crystal  space group  theory  formation energy [eV/atom]
Fe3Al2Pb  P-3m1  GGA-PBEsol  0.1
In₂La₃Zn  P4/mmm, tetragonal  LDA  -0.5
RuTi₃  Immm, orthorhombic  BEEF-vdW  -0.4
Al₂Ga₂Y  I4/mmm, tetragonal  WC  -0.3